Simulation summary

amorphous InGaZnO4, O atom (bonded to 1 Ga and 2 Zn; to 1 Ga and 3 Zn without the defect; 3.87 Å from the defect) at an O vacancy (charge 0; the missing O was bonded to 1 In, 1 Ga and 2 Zn; nearest metals Ga at 1.7 Å, Zn at 1.8 Å, Zn at 2.3 Å, In at 2.4 Å and Zn at 3.2 Å)
functional: r²SCAN
remark: such values missed their lab check; a learned potential made the glass
oxygen-17 quadrupolar coupling C_Q: 5.40 MHz
EFG asymmetry parameter η: 0.61

low-cristobalite SiO$_{2}$ (101) facet terminated by single silanols at 4.9/nm², O atom (in HMgO; bonded to H and Mg; accepting an H bond from O) of the adsorbed product of the step O-Mg(C5H5)* + H2O → O-Mg(OH)* + CpH (earlier: MgCp2 binds at O-H and loses Cp as CpH), adsorbate coverage of 0.61 per nm²
functional: r2SCAN on r2SCAN+rVV10 geometries
remark: the product may have lower forms
ground-state QTAIM charge of O: -1.46 e
final-state Bader charge of O, including the core-hole charge: -0.81 e
gain in QTAIM electron population of the adsorbate due to the core hole (exaggerates the charge transfer): 0.14

Ru(0001) surface with a monolayer of hydrogen adsorbed at fcc hollow sites, N atom (in C6H18N3Sn; bonded to 2 C and Sn, and to Ru of the surface) of reacted Sn(NMe2)4 (split into C6H18N3Sn (on Ru) and C2H7N (with H from the slab, with no bond to the surface)), adsorbate coverage of 0.99 per nm²
functional: r2SCAN+rVV10
remark: other products may be lower
N-C bond distance: 1.47 Å
N-Sn bond distance: 2.27 Å
N(adsorbate)-Ru(surface) bond distance: 2.33 Å
height above the topmost non-hydrogen atom of the adsorbate-free surface: 2.5 Å

Ti impurity at the Σ9 (221)[1-10] symmetric tilt grain boundary in body-centered cubic Mo, replacing the least crowded molybdenum atom, one solute atom for every 0.89 nm²
functional: r²SCAN
remark: this method missed its lab check
segregation energy ΔE$_{seg}$ from a bulk Mo substitutional site (negative if bound): -0.29 eV

Cu_3 on bare Si(100)-p(2×2) with tilted (buckled) dimers, lowest total energy among the structures sampled, no cluster-surface reaction
functional: GGA-PBEsol
remark: the same calculation in r2SCAN+rVV10 missed its lab check; may include a change of the surface itself; an atom lies within the surface
E$_{detach}$ (one atom to an isolated adatom): 0.47 eV

hydroxylated monoclinic HfO2(-111), with 2.3 terminal OH and 2.3 bridging OH per nm², band of the skeletal bend at Mo bonded to five C and O (mixed with the skeletal bend at O bonded to C and Hf; skeletal bend at C bonded to Mo and O; the 3rd highest in wavenumber of 3 such; one mode per cell) at the reacting site after the step Mo(CO)6 → Mo(CO)5* + CO, 1.3 nm² cell
functional: rev-vdW-DF2
remark: such values missed their lab check in r2SCAN+rVV10; the product may have lower forms
harmonic wavenumber: 537 cm⁻¹

HfF$_{4}$ (100) surface, ligand transfer F* + SOCl2 → Cl* + SOFCl, which hands Cl to a top Hf atom (originally bonded to 6 F), 1.52 nm² surface cell
functional: ωB97M-V//r2SCAN+rVV10
remark: r2SCAN+rVV10 missed its lab check on barriers; a higher saddle may lie on the way; a lower path may exist
activation energy from the adsorbed state: 1.29 eV
ΔE$_{TS}$ (relative to the separated reactants): -0.04 eV
reverse barrier from the adsorbed products: 0.37 eV
overall activation barrier including product desorption (maximum energy increase from any state to a subsequent one): 1.40 eV

cubic aluminum phosphide, zirconium atom occupying an aluminum lattice site (Zr$_{Al}$)
functional: HSE
nearest-neighbour distance d$_{NN}$ of Zr (neighbour: P), charge +1: 2.49 Å
Zr dopant offset from the lattice site at q = +1: 0.11 Å